Relaxed structures from a DFT study of N2O adsorbed on Ir(111) precovered with 3.1 acac per nm²

They can include metastable forms and reference structures, such as a clean host or a free molecule. Learned potentials proposed many of the starting structures, and made any amorphous part.

A slab (C25H35Ir150N2O11), relaxed in rev-vdW-DF2 with the first 100 atoms held:
223
Lattice="13.643 0 0 -6.8215 11.8152 0 0 0 30" pbc="T T F"
Ir 1.364 0.788 6
Ir 4.093 0.788 6
Ir 6.821 0.788 6
Ir 9.55 0.788 6
Ir 12.279 0.788 6
Ir 0 3.151 6
Ir 2.729 3.151 6
Ir 5.457 3.151 6
Ir 8.186 3.151 6
Ir 10.914 3.151 6
Ir -1.364 5.514 6
Ir 1.364 5.514 6
Ir 4.093 5.514 6
Ir 6.822 5.514 6
Ir 9.55 5.514 6
Ir -2.729 7.877 6
Ir 0 7.877 6
Ir 2.729 7.877 6
Ir 5.457 7.877 6
Ir 8.186 7.877 6
Ir -4.093 10.24 6
Ir -1.364 10.24 6
Ir 1.364 10.24 6
Ir 4.093 10.24 6
Ir 6.822 10.24 6
Ir 0 0 8.228
Ir 2.729 0 8.228
Ir 5.457 0 8.228
Ir 8.186 0 8.228
Ir 10.914 0 8.228
Ir -1.364 2.363 8.228
Ir 1.364 2.363 8.228
Ir 4.093 2.363 8.228
Ir 6.822 2.363 8.228
Ir 9.55 2.363 8.228
Ir -2.729 4.726 8.228
Ir 0 4.726 8.228
Ir 2.729 4.726 8.228
Ir 5.457 4.726 8.228
Ir 8.186 4.726 8.228
Ir -4.093 7.089 8.228
Ir -1.364 7.089 8.228
Ir 1.364 7.089 8.228
Ir 4.093 7.089 8.228
Ir 6.821 7.089 8.228
Ir -5.457 9.452 8.228
Ir -2.729 9.452 8.228
Ir 0 9.452 8.228
Ir 2.729 9.452 8.228
Ir 5.457 9.452 8.228
Ir 0 1.575 10.456
Ir 2.729 1.575 10.456
Ir 5.457 1.575 10.456
Ir 8.186 1.575 10.456
Ir 10.914 1.575 10.456
Ir -1.364 3.938 10.456
Ir 1.364 3.938 10.456
Ir 4.093 3.938 10.456
Ir 6.822 3.938 10.456
Ir 9.55 3.938 10.456
Ir -2.729 6.301 10.456
Ir 0 6.301 10.456
Ir 2.729 6.301 10.456
Ir 5.457 6.301 10.456
Ir 8.186 6.301 10.456
Ir -4.093 8.665 10.456
Ir -1.364 8.665 10.456
Ir 1.364 8.665 10.456
Ir 4.093 8.665 10.456
Ir 6.821 8.665 10.456
Ir -5.457 11.027 10.456
Ir -2.729 11.027 10.456
Ir 0 11.027 10.456
Ir 2.729 11.027 10.456
Ir 5.457 11.027 10.456
Ir 1.364 0.788 12.684
Ir 4.093 0.788 12.684
Ir 6.821 0.788 12.684
Ir 9.55 0.788 12.684
Ir 12.279 0.788 12.684
Ir 0 3.151 12.684
Ir 2.729 3.151 12.684
Ir 5.457 3.151 12.684
Ir 8.186 3.151 12.684
Ir 10.914 3.151 12.684
Ir -1.364 5.514 12.684
Ir 1.364 5.514 12.684
Ir 4.093 5.514 12.684
Ir 6.822 5.514 12.684
Ir 9.55 5.514 12.684
Ir -2.729 7.877 12.684
Ir 0 7.877 12.684
Ir 2.729 7.877 12.684
Ir 5.457 7.877 12.684
Ir 8.186 7.877 12.684
Ir -4.093 10.24 12.684
Ir -1.364 10.24 12.684
Ir 1.364 10.24 12.684
Ir 4.093 10.24 12.684
Ir 6.822 10.24 12.684
Ir 6.83 2.342 14.877
Ir 9.543 2.349 14.935
Ir 12.254 2.339 14.921
Ir 1.36 2.359 14.907
Ir 4.081 2.357 14.906
Ir 0.002 4.729 14.905
Ir 2.717 4.711 14.911
Ir 5.443 4.714 14.883
Ir 8.198 4.728 14.886
Ir 10.909 4.726 14.905
Ir -4.084 7.09 14.934
Ir -1.368 7.073 14.926
Ir 1.363 7.089 14.896
Ir 4.085 7.096 14.888
Ir 6.832 7.094 14.899
Ir 0.004 9.449 14.896
Ir 2.726 9.443 14.928
Ir -5.463 9.465 14.943
Ir -2.731 9.459 14.92
Ir -1.367 11.794 14.914
Ir 1.366 11.808 14.892
Ir 4.103 11.8 14.928
Ir 6.822 11.797 14.928
Ir 5.445 9.443 14.952
Ir -4.092 11.811 14.954
Ir 5.45 1.589 17.034
Ir 6.791 3.934 17.035
Ir 5.468 6.282 17.02
Ir -0.021 1.594 17.061
Ir 2.729 1.628 17.145
Ir 8.123 1.624 17.084
Ir 10.922 1.589 17.143
Ir -1.343 3.946 17.055
Ir 1.329 3.967 17.091
Ir 4.113 3.967 17.116
Ir 9.556 3.95 17.125
Ir -2.691 6.31 17.14
Ir 2.745 6.293 17.077
Ir 8.175 6.289 17.067
Ir 4.07 8.633 17.119
Ir 6.826 8.63 17.113
Ir -1.364 8.677 17.051
Ir 1.317 8.709 17.074
Ir -5.423 11.046 17.134
Ir -2.719 11.011 17.142
Ir 2.717 11.041 17.087
Ir 0.039 6.346 17.241
Ir -4.103 8.652 17.152
Ir 5.473 11.028 17.241
Ir 0.026 11.067 17.188
O 7.668 1.278 19.057
C 2.419 6.455 19.135
O 1.04 8.405 19.054
O -2.913 10.835 19.14
N 5.529 10.88 19.129
O -5.241 11.014 19.146
C 2.318 11.23 19.131
C 0.835 11.7 19.134
O 1.141 3.705 19.227
C 9.481 4.105 19.249
O 7.952 5.958 19.152
C 0.979 7.035 19.163
O 3.958 8.335 19.224
O 6.967 8.463 19.192
O 10.647 1.326 19.276
C 2.718 1.89 19.268
O 4.184 3.807 19.269
O -2.721 6.04 19.29
C -4.283 8.796 19.252
C 8.162 4.741 19.488
C 1.391 2.496 19.551
H 2.421 5.474 19.627
C -4.116 10.337 19.636
H 2.4 10.257 19.641
H 2.773 0.898 19.717
H 9.502 3.118 19.721
H -3.467 8.248 19.749
C 9.957 0.442 19.837
C 3.758 2.771 19.832
C 10.52 4.982 19.826
C 3.418 7.339 19.77
C 8.052 8.378 19.817
H -1.081 11.479 20.104
H -0.602 2.076 20.228
N 5.564 10.734 20.244
H 7.16 3.011 20.271
H 6.205 4.542 20.311
H -0.847 7.06 20.294
H 0.018 10.097 20.316
C -0.032 11.193 20.265
H 0.566 0.711 20.413
C 7.199 4.098 20.437
H 0.077 5.527 20.418
C 0.155 6.62 20.364
C 0.434 1.798 20.47
H 4.987 1.601 21.101
H -1.881 3.785 21.061
C 4.276 2.441 21.201
C -2.593 4.62 21.185
H 4.393 6.082 21.168
C 3.848 7.042 21.178
C -4.045 10.551 21.162
H 0.316 11.614 21.229
C 9.92 0.485 21.339
H 0.641 6.994 21.287
H 7.304 7.016 21.269
C 7.909 7.932 21.253
H -3.694 11.572 21.365
H 0.654 2.124 21.507
H 7.553 4.276 21.474
H 8.993 1.004 21.639
H 4.798 3.294 21.649
H -2.07 5.464 21.647
H 4.507 7.833 21.559
H -3.325 9.852 21.612
H -5.028 10.425 21.63
H 10.783 1.038 21.733
H 8.879 7.754 21.732
H 10.24 4.258 21.837
H 2.974 6.908 21.834
H 7.36 8.7 21.819
H 3.067 11.288 21.764
H 3.462 2.1 21.859

A slab (C25H35Ir150N2O11), relaxed in rev-vdW-DF2 with the first 100 atoms held:
223
Lattice="13.643 0 0 -6.8215 11.8152 0 0 0 30" pbc="T T F"
Ir 1.364 0.788 6
Ir 4.093 0.788 6
Ir 6.821 0.788 6
Ir 9.55 0.788 6
Ir 12.279 0.788 6
Ir 0 3.151 6
Ir 2.729 3.151 6
Ir 5.457 3.151 6
Ir 8.186 3.151 6
Ir 10.914 3.151 6
Ir -1.364 5.514 6
Ir 1.364 5.514 6
Ir 4.093 5.514 6
Ir 6.822 5.514 6
Ir 9.55 5.514 6
Ir -2.729 7.877 6
Ir 0 7.877 6
Ir 2.729 7.877 6
Ir 5.457 7.877 6
Ir 8.186 7.877 6
Ir -4.093 10.24 6
Ir -1.364 10.24 6
Ir 1.364 10.24 6
Ir 4.093 10.24 6
Ir 6.822 10.24 6
Ir 0 0 8.228
Ir 2.729 0 8.228
Ir 5.457 0 8.228
Ir 8.186 0 8.228
Ir 10.914 0 8.228
Ir -1.364 2.363 8.228
Ir 1.364 2.363 8.228
Ir 4.093 2.363 8.228
Ir 6.822 2.363 8.228
Ir 9.55 2.363 8.228
Ir -2.729 4.726 8.228
Ir 0 4.726 8.228
Ir 2.729 4.726 8.228
Ir 5.457 4.726 8.228
Ir 8.186 4.726 8.228
Ir -4.093 7.089 8.228
Ir -1.364 7.089 8.228
Ir 1.364 7.089 8.228
Ir 4.093 7.089 8.228
Ir 6.821 7.089 8.228
Ir -5.457 9.452 8.228
Ir -2.729 9.452 8.228
Ir 0 9.452 8.228
Ir 2.729 9.452 8.228
Ir 5.457 9.452 8.228
Ir 0 1.575 10.456
Ir 2.729 1.575 10.456
Ir 5.457 1.575 10.456
Ir 8.186 1.575 10.456
Ir 10.914 1.575 10.456
Ir -1.364 3.938 10.456
Ir 1.364 3.938 10.456
Ir 4.093 3.938 10.456
Ir 6.822 3.938 10.456
Ir 9.55 3.938 10.456
Ir -2.729 6.301 10.456
Ir 0 6.301 10.456
Ir 2.729 6.301 10.456
Ir 5.457 6.301 10.456
Ir 8.186 6.301 10.456
Ir -4.093 8.665 10.456
Ir -1.364 8.665 10.456
Ir 1.364 8.665 10.456
Ir 4.093 8.665 10.456
Ir 6.821 8.665 10.456
Ir -5.457 11.027 10.456
Ir -2.729 11.027 10.456
Ir 0 11.027 10.456
Ir 2.729 11.027 10.456
Ir 5.457 11.027 10.456
Ir 1.364 0.788 12.684
Ir 4.093 0.788 12.684
Ir 6.821 0.788 12.684
Ir 9.55 0.788 12.684
Ir 12.279 0.788 12.684
Ir 0 3.151 12.684
Ir 2.729 3.151 12.684
Ir 5.457 3.151 12.684
Ir 8.186 3.151 12.684
Ir 10.914 3.151 12.684
Ir -1.364 5.514 12.684
Ir 1.364 5.514 12.684
Ir 4.093 5.514 12.684
Ir 6.822 5.514 12.684
Ir 9.55 5.514 12.684
Ir -2.729 7.877 12.684
Ir 0 7.877 12.684
Ir 2.729 7.877 12.684
Ir 5.457 7.877 12.684
Ir 8.186 7.877 12.684
Ir -4.093 10.24 12.684
Ir -1.364 10.24 12.684
Ir 1.364 10.24 12.684
Ir 4.093 10.24 12.684
Ir 6.822 10.24 12.684
Ir -0.003 0.029 14.872
Ir 2.728 0.006 14.893
Ir 5.445 0.02 14.919
Ir 10.901 0.025 14.9
Ir -1.352 2.383 14.892
Ir 1.354 2.388 14.919
Ir 4.081 2.363 14.906
Ir 6.819 2.355 14.894
Ir 9.546 2.368 14.945
Ir 0.009 4.739 14.921
Ir 2.724 4.719 14.924
Ir 5.438 4.728 14.918
Ir 8.191 4.727 14.909
Ir 10.908 4.728 14.941
Ir -1.372 7.088 14.936
Ir 1.361 7.119 14.93
Ir 4.093 7.087 14.905
Ir 6.81 7.086 14.939
Ir 9.547 7.082 14.905
Ir -0.013 9.449 14.92
Ir 5.452 9.444 14.9
Ir 8.169 9.446 14.896
Ir -2.721 9.473 14.934
Ir 2.733 9.464 14.932
Ir 1.362 11.813 14.892
Ir 6.829 3.915 17.038
Ir -5.489 11.031 17.044
Ir 5.491 11.044 17.016
Ir 2.694 1.557 17.104
Ir 5.519 1.593 17.068
Ir 10.941 1.572 17.08
Ir 9.53 3.922 17.132
Ir -1.339 3.954 17.106
Ir 1.383 3.955 17.124
Ir -2.754 6.29 17.096
Ir -0.002 6.341 17.141
Ir 2.741 6.279 17.057
Ir 5.455 6.253 17.131
Ir 8.178 6.3 17.148
Ir -4.115 8.705 17.053
Ir -1.388 8.67 17.132
Ir 1.395 8.691 17.118
Ir 4.114 8.653 17.138
Ir 6.841 8.682 17.128
Ir -2.754 11.031 17.123
Ir -0.012 11.022 17.061
Ir 2.806 11.048 17.079
Ir 8.192 1.511 17.205
Ir -0.016 1.566 17.202
Ir 4.105 3.874 17.255
O 11.42 1.497 19.038
O 5.456 2.008 19.047
O 2.658 11.411 19.046
C 3.089 1.731 19.146
C -0.946 2 19.13
N -0.185 6.552 19.103
C 0.286 11.216 19.111
C 8.335 0.353 19.151
C 4.284 2.725 19.18
C -1.069 3.565 19.169
O 1.25 4.106 19.243
O -2.984 6.434 19.192
O -1.293 8.539 19.171
O 1.32 9.034 19.211
O -2.893 11.267 19.23
O 9.287 3.982 19.26
C 8.291 6.172 19.279
O 5.198 6.457 19.28
C 4.301 8.691 19.282
O 6.687 8.992 19.283
C 9.538 6.942 19.522
C 4.215 7.24 19.528
H -0.57 11.689 19.609
H 2.252 2.202 19.67
H -1.99 3.828 19.714
H 3.447 9.226 19.708
C 3.434 0.45 19.809
C 0.114 4.151 19.805
C 8.557 4.828 19.829
H 7.423 6.643 19.755
N -0.698 7.42 19.775
C 5.567 9.219 19.801
C 0.676 9.955 19.777
H 2.722 5.745 19.947
H -0.036 0.277 20.043
H 4.997 4.47 20.248
H -3.258 8.788 20.2
C -0.238 1.326 20.295
C 8.384 1.288 20.336
H 9.291 1.9 20.28
C 3.061 6.713 20.333
H 2.224 7.417 20.348
H 7.487 1.919 20.351
C 4.349 3.599 20.418
C -4.11 8.136 20.432
H 8.58 8.673 20.38
H 0.71 1.813 20.548
H 3.352 3.954 20.701
H 4.866 10.864 20.94
C 5.493 9.969 21.097
H 12.746 1.363 21.184
H 6.994 4.263 21.152
C 8.06 4.538 21.215
C 0.057 4.558 21.248
C 3.206 0.305 21.287
H 8.416 0.694 21.271
H 4.764 2.999 21.25
C 0.519 9.84 21.266
H -0.783 5.25 21.401
H 3.43 6.556 21.367
H 2.124 0.172 21.46
H -3.974 7.753 21.464
H 6.489 10.262 21.451
H 0.991 5.042 21.557
H 0.424 8.787 21.56
H -0.353 10.41 21.612
H 8.612 3.706 21.666
H 1.419 10.27 21.739
H -3.085 11.241 21.674
H 3.509 1.214 21.826
H 8.126 5.437 21.845
H -0.122 3.668 21.876
H 4.986 9.351 21.856

A slab (C25H35Ir150N2O11), relaxed in rev-vdW-DF2 with the first 100 atoms held:
223
Lattice="13.643 0 0 -6.8215 11.8152 0 0 0 30" pbc="T T F"
Ir 1.364 0.788 6
Ir 4.093 0.788 6
Ir 6.821 0.788 6
Ir 9.55 0.788 6
Ir 12.279 0.788 6
Ir 0 3.151 6
Ir 2.729 3.151 6
Ir 5.457 3.151 6
Ir 8.186 3.151 6
Ir 10.914 3.151 6
Ir -1.364 5.514 6
Ir 1.364 5.514 6
Ir 4.093 5.514 6
Ir 6.822 5.514 6
Ir 9.55 5.514 6
Ir -2.729 7.877 6
Ir 0 7.877 6
Ir 2.729 7.877 6
Ir 5.457 7.877 6
Ir 8.186 7.877 6
Ir -4.093 10.24 6
Ir -1.364 10.24 6
Ir 1.364 10.24 6
Ir 4.093 10.24 6
Ir 6.822 10.24 6
Ir 0 0 8.228
Ir 2.729 0 8.228
Ir 5.457 0 8.228
Ir 8.186 0 8.228
Ir 10.914 0 8.228
Ir -1.364 2.363 8.228
Ir 1.364 2.363 8.228
Ir 4.093 2.363 8.228
Ir 6.822 2.363 8.228
Ir 9.55 2.363 8.228
Ir -2.729 4.726 8.228
Ir 0 4.726 8.228
Ir 2.729 4.726 8.228
Ir 5.457 4.726 8.228
Ir 8.186 4.726 8.228
Ir -4.093 7.089 8.228
Ir -1.364 7.089 8.228
Ir 1.364 7.089 8.228
Ir 4.093 7.089 8.228
Ir 6.821 7.089 8.228
Ir -5.457 9.452 8.228
Ir -2.729 9.452 8.228
Ir 0 9.452 8.228
Ir 2.729 9.452 8.228
Ir 5.457 9.452 8.228
Ir 0 1.575 10.456
Ir 2.729 1.575 10.456
Ir 5.457 1.575 10.456
Ir 8.186 1.575 10.456
Ir 10.914 1.575 10.456
Ir -1.364 3.938 10.456
Ir 1.364 3.938 10.456
Ir 4.093 3.938 10.456
Ir 6.822 3.938 10.456
Ir 9.55 3.938 10.456
Ir -2.729 6.301 10.456
Ir 0 6.301 10.456
Ir 2.729 6.301 10.456
Ir 5.457 6.301 10.456
Ir 8.186 6.301 10.456
Ir -4.093 8.665 10.456
Ir -1.364 8.665 10.456
Ir 1.364 8.665 10.456
Ir 4.093 8.665 10.456
Ir 6.821 8.665 10.456
Ir -5.457 11.027 10.456
Ir -2.729 11.027 10.456
Ir 0 11.027 10.456
Ir 2.729 11.027 10.456
Ir 5.457 11.027 10.456
Ir 1.364 0.788 12.684
Ir 4.093 0.788 12.684
Ir 6.821 0.788 12.684
Ir 9.55 0.788 12.684
Ir 12.279 0.788 12.684
Ir 0 3.151 12.684
Ir 2.729 3.151 12.684
Ir 5.457 3.151 12.684
Ir 8.186 3.151 12.684
Ir 10.914 3.151 12.684
Ir -1.364 5.514 12.684
Ir 1.364 5.514 12.684
Ir 4.093 5.514 12.684
Ir 6.822 5.514 12.684
Ir 9.55 5.514 12.684
Ir -2.729 7.877 12.684
Ir 0 7.877 12.684
Ir 2.729 7.877 12.684
Ir 5.457 7.877 12.684
Ir 8.186 7.877 12.684
Ir -4.093 10.24 12.684
Ir -1.364 10.24 12.684
Ir 1.364 10.24 12.684
Ir 4.093 10.24 12.684
Ir 6.822 10.24 12.684
Ir 9.536 2.341 14.923
Ir 12.255 2.337 14.92
Ir 1.362 2.361 14.906
Ir 4.088 2.361 14.912
Ir 6.826 2.358 14.891
Ir -2.729 4.727 14.89
Ir 0.002 4.729 14.899
Ir 2.721 4.713 14.916
Ir 5.455 4.706 14.902
Ir 8.189 4.724 14.882
Ir -4.09 7.09 14.937
Ir -1.38 7.071 14.934
Ir 1.359 7.088 14.897
Ir 4.086 7.09 14.894
Ir 6.83 7.09 14.897
Ir -0.001 9.448 14.897
Ir 2.722 9.442 14.929
Ir -5.467 9.467 14.942
Ir -2.733 9.459 14.92
Ir -1.368 11.801 14.921
Ir 1.362 11.809 14.894
Ir 4.101 11.8 14.927
Ir 6.821 11.798 14.927
Ir 5.441 9.442 14.953
Ir -4.092 11.813 14.952
Ir 5.455 1.602 17.046
Ir -1.345 3.949 17.047
Ir 5.447 6.294 17.021
Ir 8.157 6.309 17.049
Ir -0.019 1.593 17.065
Ir 2.729 1.627 17.135
Ir 8.124 1.614 17.075
Ir 10.921 1.587 17.138
Ir 9.572 3.931 17.065
Ir 1.328 3.969 17.088
Ir 4.117 3.964 17.122
Ir -2.709 6.292 17.149
Ir 2.733 6.295 17.085
Ir 4.061 8.631 17.125
Ir 6.821 8.639 17.109
Ir -4.101 8.658 17.145
Ir -1.373 8.676 17.054
Ir 1.307 8.706 17.076
Ir -5.427 11.046 17.132
Ir -2.722 11.017 17.146
Ir 2.713 11.039 17.09
Ir 6.855 3.969 17.197
Ir 0.022 6.341 17.229
Ir 5.467 11.029 17.24
Ir 0.021 11.062 17.185
O 7.656 1.276 19.043
O 7.808 5.974 19.014
C 9.212 4.049 19.116
C 7.768 4.604 19.128
C 2.37 6.458 19.139
O 0.985 8.396 19.053
O -2.925 10.842 19.143
N 5.513 10.878 19.129
O -5.254 11.008 19.142
C 2.311 11.236 19.133
C 0.828 11.701 19.132
C 2.644 1.881 19.247
O 1.087 3.709 19.201
C 0.924 7.023 19.156
O 3.922 8.332 19.232
O 6.968 8.476 19.189
C -4.282 8.792 19.245
O 10.633 1.342 19.272
O 4.098 3.802 19.266
O -2.913 5.942 19.271
C 1.31 2.488 19.519
H 9.21 3.063 19.596
H 2.38 5.479 19.635
C -4.127 10.335 19.633
H 2.398 10.267 19.649
H 2.693 0.89 19.701
H -3.463 8.248 19.741
C 9.945 0.457 19.835
C 3.658 2.776 19.834
C 10.182 4.937 19.79
C 3.349 7.36 19.788
C 8.056 8.364 19.806
H -1.088 11.502 20.105
H -0.674 2.12 20.248
H -0.944 7.026 20.224
N 5.54 10.729 20.244
H 6.838 3.073 20.326
C 6.948 4.166 20.323
H 5.961 4.639 20.279
C 0.061 6.594 20.327
H -0.005 10.106 20.317
C -0.043 11.203 20.265
H 0.475 0.736 20.437
H -0.017 5.5 20.375
C 0.362 1.826 20.471
H 4.818 1.628 21.184
C 4.117 2.48 21.233
H 11.165 3.693 21.19
C 10.563 4.619 21.208
H 7.373 6.934 21.212
C 3.712 7.109 21.222
C 7.92 7.886 21.23
C -4.066 10.541 21.16
H 0.312 11.622 21.227
C 9.896 0.512 21.337
H 7.452 4.477 21.259
H 4.247 6.145 21.273
H 0.507 6.968 21.27
H -3.749 11.571 21.37
H 0.609 2.171 21.496
H 8.987 1.07 21.622
H 4.361 7.907 21.607
H -3.327 9.862 21.608
H -5.047 10.381 21.623
H 10.773 1.037 21.735
H 4.633 3.337 21.679
H -2.485 5.426 21.652
H 8.891 7.753 21.72
H 9.672 4.407 21.817
H 2.806 7.007 21.839
H 7.315 8.609 21.8
H 3.002 11.321 21.77
H 3.272 2.166 21.863

A slab (C25H35Ir150N2O11), relaxed in rev-vdW-DF2 with the first 100 atoms held:
223
Lattice="13.643 0 0 -6.8215 11.8152 0 0 0 30" pbc="T T F"
Ir 1.364 0.788 6
Ir 4.093 0.788 6
Ir 6.821 0.788 6
Ir 9.55 0.788 6
Ir 12.279 0.788 6
Ir 0 3.151 6
Ir 2.729 3.151 6
Ir 5.457 3.151 6
Ir 8.186 3.151 6
Ir 10.914 3.151 6
Ir -1.364 5.514 6
Ir 1.364 5.514 6
Ir 4.093 5.514 6
Ir 6.822 5.514 6
Ir 9.55 5.514 6
Ir -2.729 7.877 6
Ir 0 7.877 6
Ir 2.729 7.877 6
Ir 5.457 7.877 6
Ir 8.186 7.877 6
Ir -4.093 10.24 6
Ir -1.364 10.24 6
Ir 1.364 10.24 6
Ir 4.093 10.24 6
Ir 6.822 10.24 6
Ir 0 0 8.228
Ir 2.729 0 8.228
Ir 5.457 0 8.228
Ir 8.186 0 8.228
Ir 10.914 0 8.228
Ir -1.364 2.363 8.228
Ir 1.364 2.363 8.228
Ir 4.093 2.363 8.228
Ir 6.822 2.363 8.228
Ir 9.55 2.363 8.228
Ir -2.729 4.726 8.228
Ir 0 4.726 8.228
Ir 2.729 4.726 8.228
Ir 5.457 4.726 8.228
Ir 8.186 4.726 8.228
Ir -4.093 7.089 8.228
Ir -1.364 7.089 8.228
Ir 1.364 7.089 8.228
Ir 4.093 7.089 8.228
Ir 6.821 7.089 8.228
Ir -5.457 9.452 8.228
Ir -2.729 9.452 8.228
Ir 0 9.452 8.228
Ir 2.729 9.452 8.228
Ir 5.457 9.452 8.228
Ir 0 1.575 10.456
Ir 2.729 1.575 10.456
Ir 5.457 1.575 10.456
Ir 8.186 1.575 10.456
Ir 10.914 1.575 10.456
Ir -1.364 3.938 10.456
Ir 1.364 3.938 10.456
Ir 4.093 3.938 10.456
Ir 6.822 3.938 10.456
Ir 9.55 3.938 10.456
Ir -2.729 6.301 10.456
Ir 0 6.301 10.456
Ir 2.729 6.301 10.456
Ir 5.457 6.301 10.456
Ir 8.186 6.301 10.456
Ir -4.093 8.665 10.456
Ir -1.364 8.665 10.456
Ir 1.364 8.665 10.456
Ir 4.093 8.665 10.456
Ir 6.821 8.665 10.456
Ir -5.457 11.027 10.456
Ir -2.729 11.027 10.456
Ir 0 11.027 10.456
Ir 2.729 11.027 10.456
Ir 5.457 11.027 10.456
Ir 1.364 0.788 12.684
Ir 4.093 0.788 12.684
Ir 6.821 0.788 12.684
Ir 9.55 0.788 12.684
Ir 12.279 0.788 12.684
Ir 0 3.151 12.684
Ir 2.729 3.151 12.684
Ir 5.457 3.151 12.684
Ir 8.186 3.151 12.684
Ir 10.914 3.151 12.684
Ir -1.364 5.514 12.684
Ir 1.364 5.514 12.684
Ir 4.093 5.514 12.684
Ir 6.822 5.514 12.684
Ir 9.55 5.514 12.684
Ir -2.729 7.877 12.684
Ir 0 7.877 12.684
Ir 2.729 7.877 12.684
Ir 5.457 7.877 12.684
Ir 8.186 7.877 12.684
Ir -4.093 10.24 12.684
Ir -1.364 10.24 12.684
Ir 1.364 10.24 12.684
Ir 4.093 10.24 12.684
Ir 6.822 10.24 12.684
Ir -0.002 0.02 14.93
Ir 5.45 0.006 14.899
Ir 8.175 0.004 14.898
Ir 10.899 0.006 14.909
Ir -1.367 2.368 14.89
Ir 1.353 2.367 14.881
Ir 4.107 2.388 14.906
Ir 6.839 2.377 14.903
Ir 9.523 2.367 14.917
Ir -0.016 4.731 14.907
Ir 2.731 4.746 14.909
Ir 5.458 4.736 14.936
Ir 8.182 4.721 14.899
Ir 10.899 4.704 14.946
Ir -4.091 7.095 14.922
Ir 1.351 7.096 14.949
Ir 4.083 7.09 14.901
Ir 6.804 7.087 14.892
Ir -2.728 9.445 14.939
Ir -0.02 9.426 14.928
Ir -5.446 9.466 14.895
Ir 2.71 9.468 14.914
Ir 5.462 9.489 14.898
Ir -4.084 11.809 14.898
Ir -1.378 7.058 14.967
Ir 2.762 1.614 17.042
Ir 1.375 3.943 17.036
Ir 4.114 8.69 17.03
Ir 6.797 8.669 17.029
Ir 0.087 1.601 17.085
Ir 5.473 1.6 17.055
Ir 10.928 1.581 17.054
Ir 4.114 3.927 17.137
Ir 9.532 3.859 17.109
Ir -2.78 6.246 17.122
Ir 2.737 6.303 17.15
Ir 5.457 6.322 17.113
Ir 8.16 6.335 17.069
Ir -1.382 8.64 17.133
Ir -4.103 8.68 17.112
Ir 1.395 8.681 17.113
Ir -5.439 11.035 17.126
Ir -2.702 11.05 17.093
Ir -0.021 11.009 17.07
Ir 2.774 11.035 17.097
Ir 5.471 11.027 17.125
Ir -1.339 3.877 17.204
Ir 6.863 3.951 17.208
Ir -0.019 6.287 17.189
Ir 8.142 1.478 17.268
C 11.283 1.781 19.092
O 0.01 2.095 19.073
O 9.021 3.785 19.097
C 7.81 4.466 19.142
C 8.146 5.974 19.114
C 0.255 11.103 19.121
O 2.616 11.437 19.099
C 8.24 0.308 19.21
C -1.187 2.785 19.155
O -3.087 6.225 19.195
N -0.203 6.538 19.156
O -1.384 8.489 19.174
O 1.349 8.942 19.215
O -2.809 11.247 19.23
O 5.333 11.322 19.231
O 3.824 3.974 19.273
C 2.891 6.213 19.285
O 5.245 6.723 19.262
O -4.443 8.769 19.258
C -5.209 11.061 19.278
H 10.409 2.24 19.566
H 7.359 6.55 19.613
H -0.647 11.497 19.606
C -3.928 11.722 19.59
H 1.991 6.642 19.742
C 4.08 7.013 19.669
C -5.237 9.649 19.691
H -6.042 11.623 19.713
C 11.624 0.508 19.778
C 3.11 4.844 19.822
C 9.456 6.191 19.786
N -0.766 7.4 19.796
C 0.691 9.849 19.783
H 6.415 3.094 20.105
H 3.922 9.097 20.102
H -0.502 4.565 20.189
C -1.225 3.748 20.321
C 6.886 4.066 20.282
H 1.984 1.683 20.367
H 3.789 1.663 20.43
H 8.748 2.057 20.432
H -2.223 4.195 20.407
H 6.091 4.815 20.375
C 2.877 1.064 20.542
C 8.181 1.123 20.492
H 6.476 9.787 20.574
H 7.141 1.365 20.736
C 3.951 8.14 20.656
H 7.289 8.205 20.845
C 7.435 9.288 20.778
H 1.457 4.183 20.968
H 7.453 4.024 21.232
C 2.495 4.514 21.15
H 3.031 8.064 21.248
H 8.586 0.506 21.314
C 11.546 0.453 21.28
H -0.994 3.203 21.258
C 9.53 6.253 21.285
H 4.836 8.153 21.307
C 0.52 9.724 21.27
H 2.822 0.669 21.576
H 3.04 3.699 21.641
H -3.228 6.826 21.592
H 0.48 8.667 21.559
H -0.393 10.237 21.598
H 4.462 11.255 21.615
H 12.549 0.698 21.674
H 10.834 1.183 21.68
H 9.636 5.219 21.658
H 8.617 6.673 21.724
H 7.812 9.671 21.744
H 2.445 5.399 21.8
H 1.383 10.205 21.762
